Computed values

Compound	System	Theory	Remark	Result
Si(100)-(2×1) surface with one OH and one H per dimer and all OH groups aligned on one side of the row	tricarbonyl(trimethylenemethane)ruthenium adsorbed, 1.18 nm² supercell	transition-state theory on optB88-vdW//r²SCAN+rVV10	not checked against measurements	Arrhenius desorption activation energy of the intact molecule at 250 °C 0.57 eV; log10 of the first-order rate constant for molecular desorption in s⁻¹ at 150 °C 10.6; log10 of the first-order rate constant for molecular desorption in s⁻¹ at 250 °C 11.9; log10 of the first-order rate constant for molecular desorption in s⁻¹ at 350 °C 12.7
hydroxylated m-ZrO2(-111) slab carrying 4.5 bridging OH per nm²	reaction Ru(tmm)(CO)3 → Ru(tmm)(CO)2* + CO (Ru(tmm)(CO)3 = tricarbonyl(trimethylenemethane)ruthenium) at a full inhibitor layer of ethanol (bound by EtOH + OH* → C2H5O* + H2O; 4.5 per nm²), less one molecule per cell,, 1.33 nm² supercell	optB88-vdW//r²SCAN+rVV10	not checked against measurements; a spectator ligand has slipped on or left its metal	overall energy change of reaction from isolated reactants to isolated products 1.46 eV
bare C54-TiSi2(001)	tetrakis(dimethylamido)hafnium adsorbed on a full inhibitor layer of 3-hexyne (bound by hexyne → C6H9* + H*; 2.6 per nm²), less one molecule per cell,, 1.57 nm² cell, gas at 10 Pa	transition-state theory on r²SCAN+rVV10	not checked against measurements; the slab has a lower form; with estimated vibrations	lg θ_eq for molecular adsorption at 250 °C, with no reactions considered -1.0
uncovered t-W2N(001), β-Mo2N prototype	inhibitor layer of (dimethylamino)trimethylsilane (bound by SiMe3(NMe2) → SiC5H14N* + ½ H2), 1.46 nm² supercell	optB88-vdW//r²SCAN+rVV10	r2SCAN+rVV10 missed its lab check on layers' densities and losses; its electronic state is in doubt; the slab has a lower form	reaction energy per added molecule from 0 to 0.7 per nm² -1.80 eV
bare WC(0001), ending in W	reaction Ru(tmm)(CO)3 → Ru(tmm)(CO)2* + CO* (Ru(tmm)(CO)3 = tricarbonyl(trimethylenemethane)ruthenium) at a full inhibitor layer of (dimethylamino)trimethylsilane (bound by SiMe3(NMe2) → SiC4H12N* + CH3*; 1.1 per nm²), 0.88 nm² cell, gas at 10 Pa	transition-state theory on rev-vdW-DF2//r²SCAN+rVV10	not checked against measurements; with estimated vibrations	k_B T² d ln k/dT for the reaction from the adsorbed state at 250 °C 0.20 eV; lg(k/s⁻¹) for the reaction starting from the adsorbed state, 250 °C 11.2; log10 of the reverse rate constant in s⁻¹ at 250 °C 8.6; log10 of the gross forward rate per site in s⁻¹ at 250 °C, not corrected for the reverse reaction 4.2
amorphous Al2O3 with 7.2 OH per nm², carrying the product of O-H* + MoCp2H2 → O-MoH2(C5H5)* + CpH	reaction MoH2(C5H5)* + H2 → MoH3* + CpH, 1.11 nm² supercell	rev-vdW-DF2//r²SCAN+rVV10	not checked against measurements; a lower path may exist; a spin crossing wasn't calculated; one patch of a glass that a learned potential made; the slab has a lower form	reaction barrier from the adsorbed state 1.32 eV; transition-state energy relative to the separated reactants 1.22 eV
bare Ru(0001) slab	reaction CoCp2 → C10H9Co* + H* (by C-H scission; CoCp2 = bis(cyclopentadienyl)cobalt) at a full inhibitor layer of aniline (bound by aniline → C6H6N* + ½ H2; 1.9 per nm²), less one molecule per cell,, 1.57 nm² supercell	optB88-vdW//r²SCAN+rVV10	not checked against measurements	transition-state energy relative to the separated reactants -1.00 eV; reaction barrier from the adsorbed state 0.25 eV; TS energy on the inhibited surface relative to that on the uninhibited surface, each at its best site 0.29 eV; ΔE_rxn (separated reactants → adsorbed products) -1.92 eV
amorphous HfO2 surface bearing 6.7 OH groups per nm²	reaction HfCl4 → HfCl3* + Cl* at a full inhibitor layer of butanoic acid (bound by nPrCOOH + OH* → C4H7O2* + H2O; 5.0 per nm²), 1.19 nm² supercell	rev-vdW-DF2//r²SCAN+rVV10	not checked against measurements; one patch of a glass that a learned potential made; the inhibitors move aside, over an unknown barrier; the top may be a constrained point on the way into the layer; the top of the way in, as none of the reaction's own was located	transition-state energy relative to the separated reactants 1.20 eV; TS energy on the inhibited surface relative to that on the uninhibited surface, each at its best site 2.96 eV